Simulation summary

formula & symmetry & system & method & remark & result \\
\hline
amorphous GeO2 network & - & reaction Ge-O + CH3OH → Ge-OCH3 + H-O of one molecule with one Ge-O bond, attack on Ge bonded to 4 O, cleaving one typical 1.76 Å bond to O that bridges 2 Ge at 116° & transition-state theory on r²SCAN+rVV10 & not checked against measurements; a learned potential made the glass; the highest of 2 saddles; a higher saddle may lie on the way; no tunnelling or back reaction & log₁₀(k0/s⁻¹) at 900 °C, with the zero-point term absorbed into the prefactor k0 13.4 \\
C_O-H complex near the a-Al2O3/a-InGaZnO4 interface & - & distance from interface 2 into the amorphous InGaZnO4: 6.3 Å & TASK & one site in one model; one charge is only metastable; the passivant doesn't stay bonded at the defect; includes a wider rearrangement of the stack; an unsure charge correction; the same calculation in HSE06 missed its lab check & (+5/+4) charge transition level above the VBM of amorphous InGaZnO4 4.90 eV \\
4H-SiC & P63mc & Be on Si's site next to N on C's site, in its lowest form at each charge & r2SCAN & not checked against measurements & P_min (q = 0), lowest principal value of the elastic dipole tensor Pij (P > 0 for expansion) -10.0 eV; second-largest principal component of the elastic dipole tensor for charge state 0 (positive if the defect expands the lattice) -3.9 eV; maximum eigenvalue of the elastic dipole tensor Pij for q = 0 (positive = expansive) -2.6 eV \\
single Sn adatom on diamond(111) passivated by one H per top-layer C atom & - & - & transition-state theory on PBEsol & the same calculation in r2SCAN+rVV10 missed its lab check on barriers; the prefactor is assumed, and may be tenfold off; only a scale, as the barrier is under 3 kT & Γ_hop per path in the easiest direction at 25 °C 3.6e+12 s⁻¹; Γ_hop per path in the easiest direction at 100 °C 5e+12 s⁻¹; Γ_hop per path in the easiest direction at 250 °C 8e+12 s⁻¹; Γ_hop per path in the easiest direction at 400 °C 1.1e+13 s⁻¹ \\